CsAgAu2Se2 [C2/m], neutral Se-on-Ag antisite, 36-atom cell, from the pure elements
functional: r2SCAN+D3(BJ)
remark: doubtful: it includes the strain energy of another functional's geometry
defect formation enthalpy ΔH_f: 1.29 eV

BaMg11Zn [C2/m], neutral Ba vacancy, 52-atom cell, from the pure elements
functional: MS-B86bl
remark: doubtful: it includes the strain energy of another functional's geometry
defect formation enthalpy ΔH_f: 2.66 eV

GaIn2TeSe2, neutral gallium vacancy (V_Ga) (next to 1 In and 3 Te) in a sheet, supercell size: 36 atoms, reference: pure elements
functional: PBEsol
defect formation enthalpy ΔH_f: 1.99 eV

Ti6Ta2Mo [P-3], neutral Ti-on-Ta antisite, 27-atom cell, from the pure elements
functional: r²SCAN
defect formation enthalpy ΔH_f: -0.19 eV

rhombohedral Pd3Sr2Ge [R-3m, rhombohedral], neutral strontium vacancy (V_Sr), supercell size: 24 atoms, reference: pure elements
functional: r2SCAN+SOC
remark: doubtful: it includes the strain energy of another functional's geometry
defect formation enthalpy ΔH_f: 0.77 eV

rhombohedral Sn4Ti6Zr [R-3m, rhombohedral], neutral native tin interstitial (Sn_i), supercell size: 33 atoms, reference: pure elements
functional: PBEsol
defect formation enthalpy ΔH_f: 3.32 eV

TaHf3Se8, neutral tantalum-on-hafnium antisite (Ta_Hf) (site 2 of 2) in a sheet, supercell size: 36 atoms, reference: pure elements
functional: PBEsol
defect formation enthalpy ΔH_f: 1.77 eV

SrY2Ni4Ga2 [C2/m], neutral Ni vacancy (8-fold site), 27-atom cell, from the pure elements
functional: PBEsol
defect formation enthalpy ΔH_f: 0.91 eV

rhombohedral Al5GaSb6 [R3, rhombohedral], neutral aluminum vacancy (V_Al) (site 1 of 3), supercell size: 48 atoms, reference: pure elements
functional: PET-OMAD-S (machine-learned potential)
defect formation enthalpy ΔH_f: 2.32 eV

Nb5MoC3N3 [P3m1], neutral N vacancy (site 1 of 3), 48-atom cell, from the pure elements
functional: GAM
remark: doubtful: it includes the strain energy of another functional's geometry
defect formation enthalpy ΔH_f: 0.84 eV

BaMg2PtSi [I4mm], neutral Pt vacancy, 25-atom cell, from the pure elements
functional: MACE-MPA-0 (machine-learned potential)
defect formation enthalpy ΔH_f: 2.39 eV

tetragonal Co2NiTe4 [I41/amd, tetragonal], neutral cobalt-on-nickel antisite (Co_Ni), supercell size: 28 atoms, reference: pure elements
functional: PBEsol
remark: doubtful: it relaxed to a cell whose proportions differ from the given one's by over 8%
defect formation enthalpy ΔH_f: 0.49 eV

tetragonal Zn2Rh4TiMg [P4/mmm, tetragonal], neutral rhodium-on-magnesium antisite (Rh_Mg), supercell size: 32 atoms, reference: pure elements
functional: PBEsol
defect formation enthalpy ΔH_f: 1.70 eV

monoclinic ordered Cd0.25Zn0.75O [Pm, monoclinic], neutral zinc vacancy (V_Zn) (site 1 of 6), supercell size: 32 atoms, reference: pure elements
functional: PET-OMat-S (machine-learned potential)
defect formation enthalpy ΔH_f: 5.46 eV

LaZnAsN [P63mc], neutral N vacancy, 32-atom cell, from the pure elements
functional: WC
remark: doubtful: it includes the strain energy of another functional's geometry
defect formation enthalpy ΔH_f: -0.19 eV

orthorhombic SnRhAgS4 [Imma, orthorhombic], neutral rhodium vacancy (V_Rh), supercell size: 28 atoms, reference: pure elements
functional: LDA
defect formation enthalpy ΔH_f: 4.42 eV

monoclinic Zr6HfN7 [C2/m, monoclinic], neutral nitrogen vacancy (V_N) (site 4 of 4), supercell size: 28 atoms, reference: pure elements
functional: HSE06
remark: doubtful: it includes the strain energy of another functional's geometry
defect formation enthalpy ΔH_f: 3.23 eV

CsKS [P4/nmm], neutral Cs vacancy, 24-atom cell, from the pure elements
functional: MACE-MPA-0 (machine-learned potential)
defect formation enthalpy ΔH_f: 1.44 eV

hexagonal Al3Ga2PtSc3 [P-62m, hexagonal], neutral native aluminum interstitial (Al_i), supercell size: 27 atoms, reference: pure elements
functional: rMS-RPBEl
remark: doubtful: it includes the strain energy of another functional's geometry
defect formation enthalpy ΔH_f: 4.13 eV

trigonal CdGeTeO6 [P312, trigonal], neutral native cadmium interstitial (Cd_i), supercell size: 27 atoms, reference: pure elements
functional: HSE06
defect formation enthalpy ΔH_f: 3.30 eV

monoclinic ZrHfSe2Te2 [Pm, monoclinic], neutral tellurium vacancy (V_Te) (site 1 of 4), supercell size: 24 atoms, reference: pure elements
functional: MACE-MPA-0 (machine-learned potential)
remark: doubtful: it includes the strain energy of another functional's geometry
defect formation enthalpy ΔH_f: 2.34 eV

monoclinic Sn3Pb4S4Se3 [Cm, monoclinic], neutral tin vacancy (V_Sn) (site 3 of 3), supercell size: 42 atoms, reference: pure elements
functional: rev-vdW-DF2
remark: doubtful: it includes the strain energy of another functional's geometry
defect formation enthalpy ΔH_f: 1.84 eV

SrLa2Rh9 [R-3m], neutral La vacancy, 36-atom cell, from the pure elements
functional: PBEsol
defect formation enthalpy ΔH_f: 4.64 eV

rhombohedral InYSe2 [R-3m, rhombohedral], neutral yttrium vacancy (V_Y), supercell size: 28 atoms, reference: pure elements
functional: HSE06
remark: doubtful: it includes the strain energy of another functional's geometry
defect formation enthalpy ΔH_f: 7.25 eV